Calculated properties

Formula & Case & Method & Remark & Result \\
\hline
H-transfer step from adsorbed BH$_3$ to the Ru(0001) surface, BH$_3$* → BH$_2$* + H* & - & r2SCAN+rVV10//rev-vdW-DF2 & the same calculation in rev-vdW-DF2 missed its lab check & activation energy from the adsorbed reactant 0.28 eV; TS energy vs. gas-phase reactant -3.06 eV \\
reaction Al(acac)(CH3)* → Al(CH3)* + acac* on Mo(110) & acac: acetylacetonate & r2SCAN+rVV10//rev-vdW-DF2 & the same calculation in rev-vdW-DF2 missed its lab check; DFT didn't follow the whole path & activation energy from the adsorbed reactant 0.82 eV \\